Simulation summary

crystal; system; theory; remark; result
Mg/Zr co-substituted wurtzite AlN with cation-site fractions of 8.33% Mg and 8.33% Zr; film orientation (0001), +3% biaxial strain, Al40Mg4Zr4N48 simulation cell, one quasi-random structure; r²SCAN+rVV10; -; "volume per cation 22.56 Å3; axial ratio 1.491; internal parameter u averaged over the cell 0.3983; average biaxial film stress σf (compressive negative) 10.6 GPa"
w-AlN:B with B at 25% of cation sites, filling adjacent (0001) cation layers successively; zero stress, Al36B12N48 supercell, lowest-energy unconstrained polarization switching path found for 48 formula units; r²SCAN+rVV10; -; "cell volume per cation at the saddle point 20.06 Å3; (c/a)_TS 1.558; calculated VBM–CBM gap (at the transition state) 3.99 eV"
polar orthorhombic (Pca21) ZrO2 with Sb on 6.25% of the cation sites and compensating vacancies on 1.56% of the O sites; no applied stress, one quasirandom Zr30Sb2O63 supercell, single-domain homogeneous reversal, Pbcm-mediated, O crossing from one side of the cation planes to the other; r²SCAN+rVV10; -; "cell volume per cation at the saddle point 33.43 Å3; calculated VBM–CBM gap (at the transition state) 2.57 eV"
orthorhombic antipolar ZrO2 (space group No. 61, Pbca) containing cerium on 37.5% of its cation sites; fully relaxed, single Zr20Ce12O64 SQS; r²SCAN+rVV10; the antipolar phase is strongly distorted; volume per cation 36.52 Å3
ZrO2 (polar orthorhombic, Pca2_1) co-doped with Gd on 3.12% and Sc on 3.12% of cation sites, with charge-compensating vacancies on 1.56% of the O sublattice; fully relaxed, single Zr30GdScO63 SQS; r²SCAN+rVV10; -; "volume per cation 34.16 Å3; avg. polar displacement of anions vs. ideal fluorite lattice sites 0.272 Å"
wurtzite AlN with B on 16.7% of the cation sites; (0001) film at -1% biaxial strain, one quasi-random Al40B8N48 cell; r²SCAN+rVV10; -; "volume per cation 18.83 Å3; axial ratio 1.630; internal parameter u averaged over the cell 0.3791; average biaxial film stress σf (compressive negative) -5.4 GPa"
tetragonal (P42/nmc) ZrO2 with Ba on 3.12% of the cation sites and compensating vacancies on 1.56% of the O sites; clamped to the polar phase's (111) plane at +1% biaxial strain, in its own lowest orientation, one quasi-random Zr31BaO63 cell; r²SCAN+rVV10; the tetragonal cell is distorted, and is tetragonal only on average; "volume per cation 34.28 Å3; average biaxial film stress σf (compressive negative) 1.5 GPa"
tetragonal (P42/nmc) phase of ZrO2 doped with Sc on 6.25% of cation sites, with 1.56% of the O sites vacant for charge compensation; in-plane lattice fixed to the polar phase's (001) plane at -3% biaxial strain, most stable orientation of this phase, one Zr30Sc2O63 special quasirandom structure; r²SCAN+rVV10; -; "volume per cation 32.68 Å3; average biaxial film stress σf (compressive negative) -8.6 GPa"
polar orthorhombic (Pca21) Hf0.5Zr0.5O2 with Ba on 3.12% of the cation sites and compensating vacancies on 1.56% of the O sites; zero stress, single Zr16Hf15BaO63 SQS, lowest-energy unconstrained switching path found, 32 f.u. reversed; r²SCAN+rVV10; -; "cell volume per cation at the saddle point 33.58 Å3; calculated VBM–CBM gap (at the transition state) 4.38 eV"
polar o-phase of HfO2 (Pca2₁); +1% biaxially strained (011) film, homogeneous polarization reversal along the T-phase path; r²SCAN+rVV10; the tetragonal structure is no minimum here, so the path may pass by others; "cell volume per cation at the saddle point 33.63 Å3; calculated VBM–CBM gap (at the transition state) 5.26 eV"
wurtzite GaN with Li on 8.33% of the cation sites and Nb on 8.33% of the cation sites; stress-free, one quasi-random Ga40Li4Nb4N48 cell; r²SCAN+rVV10; -; "volume per cation 23.16 Å3; axial ratio 1.605; internal parameter u averaged over the cell 0.3840"
Zn/Ti co-substituted wurtzite GaN with cation-site fractions of 16.7% Zn and 16.7% Ti; zero stress, single Ga32Zn8Ti8N48 SQS, lowest-energy unconstrained switching path found, 48 f.u. reversed; r²SCAN+rVV10; -; "cell volume per cation at the saddle point 23.64 Å3; (c/a)_TS 1.629; calculated VBM–CBM gap (at the transition state) 1.61 eV"
Mg/Si co-substituted wurtzite GaN with cation-site fractions of 12.5% Mg and 12.5% Si; zero stress, single Ga36Mg6Si6N48 SQS, lowest-energy unconstrained switching path found, 48 f.u. reversed; r²SCAN+rVV10; -; "cell volume per cation at the saddle point 22.87 Å3; (c/a)_TS 1.637; calculated VBM–CBM gap (at the transition state) 2.07 eV"
Al0.67Sc0.33N (wurtzite), Ga content 8.33% of cation sites; zero stress, single Al28Sc16Ga4N48 SQS, homogeneous polarization switching via the nonpolar h-BN-like phase; r²SCAN+rVV10; -; "cell volume per cation at the saddle point 22.12 Å3; (c/a)_TS 1.286; calculated VBM–CBM gap (at the transition state) 2.06 eV"
monoclinic (P21/c) HfO2 with Mg on 3.12% of the cation sites and compensating vacancies on 1.56% of the O sites; clamped to the polar phase's (001) plane at +2% biaxial strain, in its own lowest orientation, one quasi-random Hf31MgO63 cell; r²SCAN+rVV10; -; "volume per cation 34.35 Å3; average biaxial film stress σf (compressive negative) -0.1 GPa"
GaN (wurtzite), Nd content 16.7% of cation sites; zero stress, single Ga40Nd8N48 SQS, homogeneous polarization switching via the nonpolar h-BN-like phase; r²SCAN+rVV10; 4f levels left out; "cell volume per cation at the saddle point 25.09 Å3; (c/a)_TS 1.437; calculated VBM–CBM gap (at the transition state) 1.51 eV"
polar orthorhombic (Pca21) HfO2 with Sr on 3.12% of the cation sites and compensating vacancies on 1.56% of the O sites; (001) film, -3% biaxial strain, Hf31SrO63 SQS cell, homogeneous polarization switching via the tetragonal phase; r²SCAN+rVV10; -; "cell volume per cation at the saddle point 32.01 Å3; calculated VBM–CBM gap (at the transition state) 4.54 eV"
cubic rocksalt (B1) Al0.83Sc0.17N with 2.08% lutetium substitution on the cation sublattice; fully relaxed, single Al39Sc8LuN48 SQS; r²SCAN+rVV10; -; volume per cation 17.82 Å3
wurtzite AlN with La on 8.33% of the cation sites, with the dopants confined to every second basal plane; stress-free, Al44La4N48 cell, uniform polarization reversal through the layered hexagonal structure; r²SCAN+rVV10; -; "cell volume per cation at the saddle point 21.26 Å3; (c/a)_TS 1.244; calculated VBM–CBM gap (at the transition state) 2.41 eV"
ZrO2 in the tetragonal P42/nmc phase with 3.12% scandium and 3.12% niobium substitution on the cation sublattice; fully relaxed, single Zr30ScNbO64 SQS; r²SCAN+rVV10; -; volume per cation 33.51 Å3
monoclinic (P21/c) Hf0.5Zr0.5O2; clamped to the polar phase's (011) plane at -3% biaxial strain, in its own lowest orientation, one quasi-random Hf16Zr16O64 cell; r²SCAN+rVV10; -; "volume per cation 35.02 Å3; average biaxial film stress σf (compressive negative) 1.1 GPa"
ZrO2 in the tetragonal P42/nmc phase with 6.25% aluminum and 6.25% tantalum substitution on the cation sublattice; fully relaxed, single Zr28Al2Ta2O64 SQS; r²SCAN+rVV10; -; volume per cation 33.52 Å3
tetragonal (P42/nmc) ZrO2 with Ti on 6.25% of the cation sites; clamped to the polar phase's (111) plane at +2% biaxial strain, in its own lowest orientation, one quasi-random Zr30Ti2O64 cell; r²SCAN+rVV10; -; "volume per cation 34.01 Å3; average biaxial film stress σf (compressive negative) 2.3 GPa"
polar orthorhombic (Pca21) Hf0.5Zr0.5O2 with Mg on 3.12% of the cation sites and compensating vacancies on 1.56% of the O sites; (111)-oriented film at -1% epitaxial strain, biaxial, one Zr16Hf15MgO63 special quasirandom structure, uniform switching through the Pbcm phase, oxygen ions passing through the cation planes; r²SCAN+rVV10; -; "cell volume per cation at the saddle point 32.63 Å3; calculated VBM–CBM gap (at the transition state) 3.93 eV"